Ru(0001) (clean) vs. a-SiO2 (4.1 OH nm⁻²), initial uptake of bis(acetylacetonato)dicarbonylruthenium after the inhibitor (dimethylamino)trimethylsilane (100 Pa; a full layer wherever it stays), precursor at 10 Pa / transition-state theory on rev-vdW-DF2//r²SCAN+rVV10 (no better than guessing on published processes) (remark: this method missed its lab check on sticking probabilities; first steps on ideal surfaces, not a film's selectivity; one patch of a glass that a learned potential made; the limits are for a further step that takes 1 s or no time; the slab has a lower form; this approach missed its lab check on selectivity; uptake on Ru(0001) is rough; uptake on SiO2 is rough) / lower bound on the uptake rate on Ru(0001) relative to that on SiO2 at 150 °C, as log10: 29.1 / lower bound on the uptake rate on Ru(0001) relative to that on SiO2 at 250 °C, as log10: 22.8 / upper limit of the common logarithm of the uptake rate on Ru(0001) divided by that on SiO2, 150 °C: 30.3 / upper limit of the common logarithm of the uptake rate on Ru(0001) divided by that on SiO2, 250 °C: 24.6
bare (0001) face of beta-Si3N4, C atom (bonded to 2 C and N) of intact adsorbed aniline, coverage 0.67 per nm² / r²SCAN on r²SCAN+rVV10 geometries (remark: the surface is metastable, as it has a lower form) / atoms-in-molecules (AIM) charge on C in the ground state: 0.07 e / Bader charge of C with the core hole (hole charge included): -0.90 e / Bader electron gain ΔN of the adsorbate in response to core ionization (overestimates the transferred charge): 0.40
aqueous exchange reaction with reactants H3PO4 + Sn(OH)3(NHSn(OH)3) and products Sn(OH)3(OP(O)(OH)2) + Sn(OH)3(NH2), undissociated molecules at 1 mol/L in pure water, no explicit solvent / r²SCAN-D4/SMD//B3LYP-D4 (remark: checked against only a few measurements) / Gibbs free energy of reaction at 25 °C: -26.6 kJ mol⁻¹
H_i near the pseudomorphic Si0.5Ge0.5/Si(001) interface, 6.8 Å into the Si from interface 1, bonded to 2 Si at charge +1, bonded to 1 Si at charge -1 / HSE06 (remark: one site in one model; this method missed its lab check) / isotropic 29Si hyperfine parameter at the most spin-polarized atom in charge state 0: -112.3 MHz
CHCHC adsorbed on Ru/Si-terminated CsCl-type RuSi(110) / RPBE//rev-vdW-DF2 (remark: the same calculation in rev-vdW-DF2 missed its lab check) / E_f (vs. CH4(g), H2(g)): 4.93 eV
amorphous oxide of Ga and Zn in the atomic ratio 2:1, O atom (bonded to 3 Ga; 2.91 Å from the defect) at an O vacancy holding one H (charge -1; as H on metal; the missing O was bonded to 2 Ga and 2 Zn; nearest metals Ga at 1.1 Å, Ga at 1.7 Å, Zn at 2.5 Å, Ga at 3.2 Å and Zn at 3.4 Å) / r²SCAN (remark: such values missed their lab check; a learned potential made the glass; metals trap two of the electrons, and in HSE06 such forms are almost never as stable as charge +1; includes a lasting rearrangement of the glass) / ¹⁷O NMR quadrupolar coupling parameter C_Q: 4.77 MHz / η_Q: 0.16
gaseous PtF3, name: platinum trifluoride / ωB97M-V//ωB97X-D3(BJ) / Pt 5d character of the vertically ionized orbital: 56 % / F 2p character of the vertically ionized orbital: 43 % / root-mean-square (RMS) radius of the orbital from which the electron is removed in vertical ionization: 1.4 angstrom
dissociative electron attachment to gas-phase YI2(OH) yielding YI(OH)⁻ + I / CCSD(T)//ωB97X-D3(BJ) (remark: not checked against measurements) / thermochemical threshold E_th(0 K): 2.52 eV
reaction Ru(Me-amd)2(CO)2* + O* → Ru(Me-amd)2(CO)* + CO2* on Ru(0001), Me-amd: N,N'-dimethylacetamidinate / harmonic transition-state theory on RPBE//rev-vdW-DF2 (remark: only an estimate, as no saddle converged) / log10(k_f/s⁻¹) at 200 °C, per site at unit coverages: 0.7 / log10(k_f/s⁻¹) at 300 °C, per site at unit coverages: 2.7 / log10(k_f/s⁻¹) at 400 °C, per site at unit coverages: 4.2 / log10 of the backward rate constant in site⁻¹ s⁻¹ at 300 °C and unit coverages: 9.9
gas-phase ion-pair formation e⁻ + InMe2(NH3) → InMe2⁻ + NH3⁺ + e⁻ / B2GP-PLYP-D3(BJ)//ωB97X-D3(BJ) (remark: not checked against measurements) / thermochemical threshold E_th(0 K): 9.30 eV
aluminum nitride (AlN), nitrogen interstitial (N_i), charge +2, spin 1/2, about C1 symmetry, nucleus: Al with 4 N at 1.82 to 1.93 Å, 1.93 Å from the atom with the most spin / PBEsol on HSE06 geometries / ²⁷Al quadrupolar coupling constant: 19.3 MHz / spin density integrated over the atom's Voronoi cell: 0.013 electrons
LiNbO3-type lithium tantalate, lithium-site copper (Cu_Li) / r²SCAN with HSE06 band edges (remark: less sure for a partly filled d or f shell; the host's gap is unsure; this method missed its lab check) / (+/2+) thermodynamic transition level above the valence band edge: 1.94 eV / (+/2+) thermodynamic transition level below the conduction band edge: 3.49 eV / (0/+) thermodynamic transition level above the valence band edge: 2.94 eV / (0/+) thermodynamic transition level below the conduction band edge: 2.50 eV
crystalline LaCl3 [P63/m], etch reaction LaCl3(s) + 2 pyridine(g) → LaCl3(py)2(g) (py = pyridine) / ωB97M-V//r²SCAN+rVV10 (remark: only r2SCAN+rVV10 has a lab check's verdict) / overall reaction energy per atom removed: 1.23 eV
T-phase (P42/nmc) Hf0.5Zr0.5O2 (001) film with 6 layers of metal ions and vacuum on both sides, indexed on a 3.6 × 3.6 × 5.2 Å cell, Hf and Zr in alternate planes, with 2 HF taken up on each face per 26 Å² cell / r²SCAN+rVV10 (remark: not checked against measurements; it may have no barrier to the lower form; only metastable) / mean nearest-neighbor cation–anion distance in cation layer 1 from the surface (two-face average): 2.112 angstrom / mean nearest-neighbor cation–anion distance in cation layer 2 from the surface (two-face average): 2.154 angstrom / mean nearest-neighbor cation–anion distance in cation layer 3 from the surface (two-face average): 2.163 angstrom
iridium (Ir) [#225], freestanding 4-nm-thick (111)-oriented thin film, 18 atomic layers / PBEsol on rescaled r²SCAN geometries (remark: this method missed its lab check on elements' work functions) / workfunction ϕ: 5.63 eV
amorphous oxide of In and Ga in the atomic ratio 2:1, In atom (bonded to 5 O at 2.05 to 2.22 Å), defect-free, quenched sample 2 / LAK on r²SCAN geometries (remark: such values missed their lab check, which had only other elements; a learned potential made the glass) / QCC C_Q for In-115: -307 MHz